Calculated properties

At the r²SCAN+D3(BJ) level, trigonal Hf2SnSSe5 in P3m1 shows a conduction-band effective mass of 0.44 mₑ.

According to r²SCAN, Rb2H2Te in C2/c (+0.8% biaxial strain in the (100) plane) has a unit-cell parameter a of 10.54 Å, a b of 6.058 Å, a c lattice constant of 10.55 Å, a density ρ of 3.182 g/cc, a mean nearest-neighbor separation of 2.431 Å and a shortest Rb–neighbor distance in the first coordination shell of 3.482 Å.

According to PBEsol+D3, monoclinic Ag2CdSiSe2Te2 in C2 has a m_h* (harmonic average over directions) of 0.317 mₑ.

At the LDA level, RbAgO2 in Cmcm shows an atomic volume of 19.4 A^3/atom.

According to PET-MAD-S 1.6 (machine-learned potential), orthorhombic ordered Sn0.5Si0.125Ge0.375 in Pmm2 (applied [001]–[100] shear of +4.5%) (remark: without LO-TO splitting) has a highest-frequency Γ mode without LO–TO splitting of 346 cm-1.

At the r²SCAN+rVV10 level, trigonal HfPbS3Te in P3m1 shows a density ρ of 6.493 g/cc, a mean nearest-neighbor separation of 2.714 Å, a unit-cell parameter a of 3.683 Å, a c lattice constant of 13.27 Å and an average of the 3 shortest interatomic distances from the Pb site of 2.643 Å.

At the r²SCAN level, tetragonal YTaGe in P4/nmm shows a density of states within about 0.2 eV of the Fermi energy of 0.929 states/eV per atom, a ħω_p (directional average) of 3.146 eV, a basal-plane Drude plasma energy ħω_p of 3.405 eV, a Drude plasma energy ħω_p along the c axis of 2.550 eV, a bulk resistivity × MFP, directional mean of 14.88 10⁻¹⁶ Ω m² and a resistivity–mean free path product in the basal plane of 12.72 10⁻¹⁶ Ω m².

At the optB88-vdW level, SrMg2In3Pd2 in Cm (remark: doubtful: it includes the strain energy of another functional's geometry) shows a ΔH_mix relative to SrMg5Pd2 (Immm) and SrIn5Pd2 (Immm) of -70.03 meV/atom.

According to SCAN, CdAlAsSe in R3m has an atomic volume of 25.3 A^3/atom.

At the r²SCAN level, rhombohedral ordered Ga0.5Al0.5P in R3m shows a unit-cell parameter a of 3.862 Å, a c lattice constant of 18.92 Å, a density ρ of 3.234 g/cc, a mean nearest-neighbor separation of 2.365 Å, a shortest Ga–neighbor distance in the first coordination shell of 2.366 Å and a maximum first-shell Ga–neighbour separation r_max of 2.366 Å.

At the HSE level, rhombohedral B2Al3N3P2 in R3m shows a calculated electronic band gap of 0.00 eV.

At the r²SCAN level, trigonal CsLiPbF6 in P312 shows a formation enthalpy of -2.62 eV per atom.

At the r²SCAN+D3(BJ) level, monoclinic SnTiTe4 in P2/m (at p = 1.5 GPa) shows a density of states within about 0.2 eV of the Fermi energy of 0.392 states/eV per atom.

According to vdW-DF3-opt1, W4SiGe7 in Imm2 has an atomic volume of 14.8 A^3/atom.

At the r²SCAN level, tetragonal LaRu2Sb2 in I4/mmm (remark: without LO-TO splitting) shows a highest-frequency Γ mode without LO–TO splitting of 248 cm-1.

According to GGA-PBEsol, orthorhombic Ir6Zn3ZrAl2 in Immm (-0.75% (100) biaxial strain) (remark: without LO-TO splitting) has a highest-frequency Γ mode without LO–TO splitting of 345 cm-1.

According to r²SCAN, Al2BP2As in P3m1 (-1.5% biaxial strain in the (10-10) plane, other dimensions held) has a total energy per atom referenced to zero strain of 6.820 meV/atom and a mean in-plane stress σ_∥ (positive = tensile) of -4.051 GPa.

At the EV93 level, rhombohedral Ca3Sc4O9 in R-3 shows a calculated direct gap E_g,dir of 4.115 eV.

According to HSE, tetragonal Mg6In2N in P4/mmm (remark: without LO-TO splitting) has a highest-frequency Γ mode without LO–TO splitting of 491 cm-1.

According to PET-OMAD-S (machine-learned potential), hexagonal BaSe in P63/mmc has an elastic stiffness coefficient c44 of 21.20 GPa, a Poisson's ratio ν_H in the Hill approximation of 0.296, a polycrystalline longitudinal elastic wave velocity v_l of 3.415 km s⁻¹, a transverse elastic wave velocity in the polycrystal of 1.838 km s⁻¹ and a θ_D from the mean sound velocity of 187.0 K.

According to GGA-PBEsol, CaPtCuGe2 in I-4m2 has a min. optical phonon freq. at Γ (imag. as negative) of 32.71 cm-1.

According to r²SCAN, cubic ordered Zn0.25Cd0.75O in P-43m has a ΔH_mix relative to ZnO (F-43m) and CdO (F-43m) of 13.28 meV/atom.

At the r²SCAN+D3(BJ) level, CaMgBiBr in R-3m shows an atomic volume of 30.2 A^3/atom.

According to HSE, trigonal Ba3Hf2SnO9 in P-3m1 (cell parameters taken from Ba3Ti2SnO9) has a calculated electronic band gap of 6.20 eV.